| Formula | Symmetry | Method | Result |
|---|---|---|---|
| CoC6O2N6H8 | C2/m, #12 | r2SCAN+rVV10 | EFG tensor eigenvalue V_zz for Co -11.7 ×10²¹ V/m²; EFG asymmetry parameter η at the Co site 0.48; abs(C_Q) for Co 119 MHz; highest NQR transition frequency for Co 24.9 MHz; EFG tensor eigenvalue V_zz for O -17.0 ×10²¹ V/m²; EFG asymmetry parameter η at the O site 0.77 |
| Ba3Pa2As2O5 | I4/mmm, #139 | DFT (r2SCAN) | EFG tensor eigenvalue V_zz for As 1.22 ×10²¹ V/m²; EFG asymmetry parameter η at the As site 0.00; abs(C_Q) for As 9.15 MHz; highest NQR transition frequency for As 4.57 MHz |